Crystal	Space group	Functional	Remark	net magnetic moment μ [μ_B/atom]
Pd7Te2	R-3	DFT-LDA	-	0.00
B2 K1 La1 Na2 Pd6	R3m, #160	DFT (r2SCAN)	-	0.00
Bi16 Te23	C2/m, #12	DFT (PBEsol)	-	0.00
Li7 N7 Zr4	P3m1, #156	DFT (r2SCAN)	-	0.00
TiNi3-type ThPd3	P63/mmc, #194	DFT (r2SCAN)	-	0.00
Ag1 S2	Pbcm, #57	r²SCAN+rVV10	-	0.00
Al4 Zn3 Zr1	P4/mmm, #123	DFT (r2SCAN)	-	0.00
Ca4 Sn1 Te5	P21/m, #11	DFT (r2SCAN)	-	0.00
Ga23Sn2As23	Pmm2	DFT (r2SCAN)	-	0.00
Ba6VMo5O24	P-1	r²SCAN+U	the magnetic order is undecided	0.03
CuAu-type NaBi	-	DFT (r2SCAN)	-	0.00
O12 Rb1 Zr6	R-3, #148	DFT (PBEsol)	-	0.00
B1 O1 Ti3	Pmn21, #31	DFT (PBEsol)	-	0.00
Ag2 Lu4 Na3 O10 Y1	P-3m1, #164	DFT (r2SCAN)	-	0.00
Ni5 Pt3	P2/m, #10	DFT (r2SCAN)	-	0.65
Cs4TeO5	I4	r²SCAN+rVV10	-	0.00